clean Mo(110), reaction MoO2Cl2 → MoO2Cl* + Cl* at a full inhibitor layer of butylamine (bound by BuNH2 → C4H10N* + ½ H2; 5.9 per nm²), 1.54 nm² cell; r2SCAN+rVV10 (remark: not checked against measurements; the inhibitors move aside, over an unknown barrier; the top may be a constrained point on the way into the layer); transition-state energy (relative to the separated reactants): 1.24 eV